Calculated properties

When the recoil ejection of HfBr from the surface of surface of amorphous HfO2, initially bare, where 2.5 O per nm² are each replaced by 2 Br (kick along the outward normal to the group HfBr as a whole with ligands that it shared with its neighbours, which has 3 Hf-O, 3 Hf-Br and 1 Br-Hf bonds to the surface and whose Hf lies 1.62 Å below the highest atom, 1.19 nm² cell at 0 K) is calculated with RPBE on r2SCAN geometries (remark: not checked against measurements; a learned potential made the glass), the frozen-atom removal energy (to take neutral HfBr far away with every atom frozen) is 15.83 eV. When V on Si's site at the Si core of the basal 90° Shockley partial in SiC (P63mc) (4H polytype, Burgers vector 1/3⟨1-100⟩, line along ⟨11-20⟩, glide plane (0001), core structure: glide set, with the single-period reconstruction, one defect per 12.3 Å of line) is calculated with HSE06 on r2SCAN geometries (remark: the same calculation in r2SCAN missed its lab check in Si), the binding energy to the dislocation (positive if they attract, charge 0) is 0.97 eV, the binding energy to the dislocation (positive if they attract, charge +1) is 0.83 eV and the binding energy to the dislocation (positive if they attract, charge -1) is 0.96 eV. When sulfur on the arsenic sublattice at the Al-core 30° Shockley partial dislocation in AlAs (No. 216) (Burgers vector 1/6⟨112⟩, line along ⟨110⟩, glide plane (111), core structure: glide set, with its core atoms paired along the line, one defect per 16.1 Å of line) is calculated with DFT-r2SCAN, the distance from S to its nearest atom (at the core, charge +1) is 2.40 Å, the Löwdin charge of S (at the core, charge +1) is -0.23 e, the distance of its best site from the core's centre (charge +1) is 3.0 Å and the excess Voronoi volume of its best site in the clean core (charge +1) is -1.0 %. When the reaction Hf* + 4 F* + 4 HCl(g) → Hf vacancy + HfCl4(g) + 4 HF(g) at a top Hf atom (originally bonded to 6 F; already out on the surface, 6.3 Å from its lattice site) on fluorinated m-HfO2(-111) with 18.3 F/nm² (in a rebuilt form of the surface, 1.31 nm² cell) is calculated with ωB97M-V//r2SCAN+rVV10 (remark: r2SCAN+rVV10 missed its lab check on which materials etch; the surface has many rebuilt forms, and lower ones may exist; the surface is metastable, as it has a lower form), the overall reaction energy per atom removed is 3.34 eV. When an O atom (bonded to 2 In and 2 Zn; 3.18 Å from the defect) at an O vacancy with one H 3.8 Å away (charge -1; as H on metal; the missing O was bonded to 1 In, 1 Ga and 2 Zn; the metals nearest to the vacant site are Zn at 1.6 Å, In at 1.6 Å, Zn at 2.1 Å, Zn at 2.4 Å and Ga at 2.9 Å) in amorphous indium gallium zinc oxide with an atomic ratio of In:Ga:Zn = 1:1:4 is calculated with DFT-r2SCAN (remark: not checked against measurements; a learned potential made the glass; it may ionize in a larger cell; metals trap two of the electrons, and in HSE06 such forms are almost never as stable as charge +1; without the cell's charged background, about 0.2 eV higher per unit of positive charge; with the core hole its sign may differ), the initial-state O 1s binding-energy shift (relative to its element's mean in the defect-free film) is -0.05 eV and the initial-state O 1s binding-energy shift (relative to the same atom without the defect) is -0.01 eV. We ran DFT-r2SCAN on Cr migration by the interstitial mechanism in Zr (P63/mmc) (remark: not checked against measurements) and found that its solution energy at the highest saddle (against bulk Cr) is 2.54 eV. When Co_Si at the coherent C54-TiSi2(001)/O-terminated SiO2(0001) (α-quartz) interface (one solute atom per 0.59 nm², matched at 1:1 surface cells, rotated by 0.1°, SiO2 strained by -2.9% and -3.4%, with a the shortest axis and c the longest) is calculated with DFT-r2SCAN (remark: not checked against measurements; an idealized interface, with no sites tried inside the SiO2), the segregation energy from a substitutional site in bulk TiSi2 (negative if bound) (most stable site) is -1.63 eV. When an ordered monolayer of the thiol C2H6S (R-SH → RS* + H*, R = ethyl, H* on a surface anion) on pristine GaN(10-10) (4.06 molecules per nm², 2 per cell) is calculated with rev-vdW-DF2 (remark: this kind of calculation missed its lab check; such changes were mostly too negative), the change in work function on coating (the step in the vacuum level, with no band bending) is -0.91 eV.